Computed values

ordered Nb₂W₂.₅Mo₀.₅ in P4/mmm, (1 1 0) facet, film thickness 9.0 Å; optPBE-vdW; electron work function: 4.74 eV
U₂AsN₂ in P3̄m1, (112̄0) facet, film thickness 7.6 Å; GGA-PBEsol; electron work function: 3.07 eV
Ba₅Mg₄Ga, (110) film, slab thickness ca. 9 Å, Miller indices {110} in the underlying cubic lattice, Sn substitution at the outermost Ga positions; r2SCAN meta-GGA; electron work function: 2.57 eV
Co₃CuAl₄ in P2/m, (1 1 0) facet, film thickness 11.5 Å; GGA-PBEsol; electron work function: 4.58 eV
CoPt₂Ni in R3̄m, (112̄0) facet, film thickness 6.7 Å; vdW-DF-cx; electron work function: 4.71 eV
Mg₄PdAl, (100) film, about 10 Å thick, with indium in place of the outermost magnesium; MS-B86bl; electron work function: 3.93 eV
Rh₄Co in R3̄m, (101̄1) facet, film thickness 9.2 Å; GGA-PBEsol; electron work function: 4.89 eV
CaRhPtGa₂ in P4/nmm, (1 0 0) facet, film thickness 8.5 Å; GGA-PBEsol; electron work function: 4.12 eV
CaSc₂Zn₉ in C2/m, (1 0 0) facet, film thickness 4.3 Å; GGA-PBEsol; electron work function: 3.92 eV
ZrZn₃ in P6₃/mmc, (0001) facet, film thickness 4.3 Å; HSE06 hybrid DFT; electron work function: 4.37 eV
FeCr2Se4 in C2/m, (110) surface, 13.6 Å film; GGA-PBEsol; electron work function: 4.80 eV
CaMgYZn in F-43m, (110) surface, 5.2 Å film; MS1; electron work function: 3.12 eV
PdZn5 in P-62m, (10-10) surface, 8.2 Å film; GGA-PBEsol; electron work function: 3.96 eV
Ti4CSb2 in I4/mmm, (001) surface, 14.0 Å film; GGA-PBEsol; electron work function: 3.74 eV
V3C in Cmcm, (110) surface, 8.4 Å film; optB88-vdW; electron work function: 3.41 eV
BaCuSe₂, (001) film, thickness: approx. 9 Å, indexing: ordered cell, substitution: Te for outermost Se; TM; electron work function: 5.29 eV
Sr₃Au₂Sn in P4/mmm, (1 1 0) facet, film thickness 10.7 Å; HSE06 hybrid DFT; electron work function: 2.67 eV
TiPo in P6₃/mmc, (112̄0) facet, film thickness 9.3 Å; GGA-PBEsol; electron work function: 3.77 eV
KRuO₃ in R3̄m, (101̄1) facet, film thickness 17.9 Å; r2SCAN meta-GGA; electron work function: 3.26 eV
GdCu in Pm3̄m, (1 1 0) facet, film thickness 9.7 Å; HSE06 hybrid DFT; electron work function: 3.09 eV
La₂Fe₂Al₂C in C2/m, (0 1 0) facet, film thickness 8.4 Å; HSE06 hybrid DFT; electron work function: 3.71 eV
Ag5SF4 in I4/m, (100) surface, 7.8 Å film; GGA-PBEsol; electron work function: 5.70 eV
TaW₂Mo₈ in C2/m, (1 1 0) facet, film thickness 12.4 Å; EV93; electron work function: 3.49 eV
PtAg₂ in P2/m, (1 0 0) facet, film thickness 20.8 Å; HISS; electron work function: 4.71 eV